MgZnTe2 (space group I-42d), conduction electrons by HSE06+SOC => (S²σ/τ)_max at T = 300 K subject to abs(S) ≥ 100 μV/K 1.6 ×10¹⁰ W/(m K² s)
LaNiCu4 (space group P-6m2) by r2SCAN => ħω_p,a 3.2 eV, plasma frequency ωp along c 5.3 eV
rubidium closo-dodecaborate (Rb2B12H12) (space group Fm-3) by HSE06 => optical permittivity ε_opt 2.47, n 1.57, birefringence 0.000, R (below Eg) 0.049, αe 25.0 Å³ per formula unit
monazite-type anhydrous calcium sulfate by r2SCAN => √⟨u_a²⟩ of O at 298 K 0.104 Å, u_rms(O) along b at 298 K 0.107 Å, 298 K rms displacement ⟨u_c²⟩^(1/2) of oxygen atoms 0.104 Å